DFT results

DFT-PBEsol gives Y2AlGaO6 (P21/c) an orientationally averaged electronic relative permittivity εr,∞ of 4.335 and a zero-frequency electronic refractive index (directional average) of 2.082.
DFT-PBEsol gives ScSb2Se2S2Br (C2/m) an orientationally averaged electronic relative permittivity εr,∞ of 11.01 and a zero-frequency electronic refractive index (directional average) of 3.317.
DFT-PBEsol predicts that Tl3VSe2S2 (Fmm2) (remark: doubtful) has an orientationally averaged electronic relative permittivity εr,∞ of 9.472 and a zero-frequency electronic refractive index (directional average) of 3.078.
DFT-PBEsol predicts that Cd2As2O7 (C2/c) has an orientationally averaged electronic relative permittivity εr,∞ of 3.854 and a zero-frequency electronic refractive index (directional average) of 1.963.
HLE16 gives GaAgMgTe3 (#8) (remark: doubtful) an orientationally averaged electronic relative permittivity εr,∞ of 6.370 and a zero-frequency electronic refractive index (directional average) of 2.524.
DFT-r2SCAN predicts that AuNaC2 (#12) has an orientationally averaged electronic relative permittivity εr,∞ of 4.758 and a zero-frequency electronic refractive index (directional average) of 2.181.
DFT-r2SCAN gives Pb3BaS4 (#65) (-0.8% uniaxial deformation along [010]) (remark: doubtful) an orientationally averaged electronic relative permittivity εr,∞ of 9.914 and a zero-frequency electronic refractive index (directional average) of 3.149.
DFT-PBEsol predicts that CaPbZr2O6 (Imm2) has an orientationally averaged electronic relative permittivity εr,∞ of 5.645 and a zero-frequency electronic refractive index (directional average) of 2.376.
AK13 predicts that CdCaF4 (#59) (superlattice with 2/2 periodicity) has an orientationally averaged electronic relative permittivity εr,∞ of 2.223 and a zero-frequency electronic refractive index (directional average) of 1.491.
Experiment gives unstrained ZnSe (F-43m) a refractive index of 2.66 (wavelength given as 500-600 nm). Experiment gives unstrained ZnSe (cubic, F-43m) an electronic permittivity of 5.9. DFT-PBEsol gives ZnSe (#156) ((0001) in-plane biaxial strain of +3%) (remark: doubtful) an orientationally averaged electronic relative permittivity εr,∞ of 7.491 and a zero-frequency electronic refractive index (directional average) of 2.737.
DFT-r2SCAN gives PbSr2O4 (#64) an orientationally averaged electronic relative permittivity εr,∞ of 4.278 and a zero-frequency electronic refractive index (directional average) of 2.068.
DFT (LDA) predicts that CdCN2 (R-3m) (+0.5% biaxial strain in the (0001) plane) has an orientationally averaged electronic relative permittivity εr,∞ of 4.582, a zero-frequency electronic refractive index (directional average) of 2.140 and a birefringence (ne − no) of 0.726.
DFT-PBEsol predicts that PdScAs (#216) (remark: doubtful) has an orientationally averaged electronic relative permittivity εr,∞ of 19.00 and a zero-frequency electronic refractive index (directional average) of 4.359.
AM05 predicts that Ca2SrBaO4 (#123) has an orientationally averaged electronic relative permittivity εr,∞ of 3.974, a zero-frequency electronic refractive index (directional average) of 1.994 and a birefringence (ne − no) of 0.001.
DFT-r2SCAN gives MgRb2ICl3 (#71) an orientationally averaged electronic relative permittivity εr,∞ of 2.582 and a zero-frequency electronic refractive index (directional average) of 1.607.
EV93 predicts that Be2Cs2Br5Cl (#8) has an orientationally averaged electronic relative permittivity εr,∞ of 2.719 and a zero-frequency electronic refractive index (directional average) of 1.649.
EV93 predicts that Al2SrS4 (#97) has an orientationally averaged electronic relative permittivity εr,∞ of 4.228, a zero-frequency electronic refractive index (directional average) of 2.056 and a birefringence (ne − no) of 0.118.
DFT-r2SCAN gives NbScLaNaO6 (#146) an orientationally averaged electronic relative permittivity εr,∞ of 4.079, a zero-frequency electronic refractive index (directional average) of 2.019 and a birefringence (ne − no) of -0.041.
DFT-PBEsol gives CdPb3STe3 (#160) (remark: doubtful) an orientationally averaged electronic relative permittivity εr,∞ of 24.50 and a zero-frequency electronic refractive index (directional average) of 4.950.
DFT-PBEsol predicts that GaAlRbCsS4 (#5) has an orientationally averaged electronic relative permittivity εr,∞ of 3.750 and a zero-frequency electronic refractive index (directional average) of 1.936.
DFT-r2SCAN predicts that PdRbKH2 (#63) has an orientationally averaged electronic relative permittivity εr,∞ of 4.706 and a zero-frequency electronic refractive index (directional average) of 2.169.
r²SCAN+D3(BJ)-ATM predicts that SnCdNa2S4 (#82) has an orientationally averaged electronic relative permittivity εr,∞ of 4.203, a zero-frequency electronic refractive index (directional average) of 2.050 and a birefringence (ne − no) of 0.012.
DFT-PBEsol predicts that Pb2Cd2S3Te (Cm) (remark: doubtful) has an orientationally averaged electronic relative permittivity εr,∞ of 14.82 and a zero-frequency electronic refractive index (directional average) of 3.850.
DFT-r2SCAN gives Pd2Rb4Se3S (#8) an orientationally averaged electronic relative permittivity εr,∞ of 5.531 and a zero-frequency electronic refractive index (directional average) of 2.352.
DFT-PBEsol predicts that AgYCaSrSe4 (#10) ((001) in-plane biaxial strain of -0.8%) (remark: doubtful) has an orientationally averaged electronic relative permittivity εr,∞ of 7.354 and a zero-frequency electronic refractive index (directional average) of 2.712.
SG4 gives SnSr2O4 (#64) an orientationally averaged electronic relative permittivity εr,∞ of 3.966 and a zero-frequency electronic refractive index (directional average) of 1.992.
DFT-r2SCAN gives K2NaRbAg2Bi2 (Pm) (remark: doubtful) an orientationally averaged electronic relative permittivity εr,∞ of 8.200 and a zero-frequency electronic refractive index (directional average) of 2.864.
DFT (LDA) predicts that NbAlBa2O6 (#225) has an orientationally averaged electronic relative permittivity εr,∞ of 4.926, a zero-frequency electronic refractive index (directional average) of 2.219 and a birefringence (ne − no) of 0.000.
Experimentally, AlAgS2 (chalcopyrite, I-42d) has a refractive index of 2.3. r²SCAN+D3(BJ)-ATM predicts that AlAgS2 (#194) has an orientationally averaged electronic relative permittivity εr,∞ of 6.408, a zero-frequency electronic refractive index (directional average) of 2.531 and a birefringence (ne − no) of 0.246.
DFT-PBEsol gives CdPbSe2 (#160) (remark: doubtful) an orientationally averaged electronic relative permittivity εr,∞ of 8.323 and a zero-frequency electronic refractive index (directional average) of 2.885.
EV93 predicts that Mg4SSe2Te (#115) (uniaxial [110] strain of +1.6%, laterally clamped) has an orientationally averaged electronic relative permittivity εr,∞ of 4.380 and a zero-frequency electronic refractive index (directional average) of 2.093.
DFT-r2SCAN predicts that TlSrBr3 (R3c) has an orientationally averaged electronic relative permittivity εr,∞ of 3.188, a zero-frequency electronic refractive index (directional average) of 1.786 and a birefringence (ne − no) of -0.031.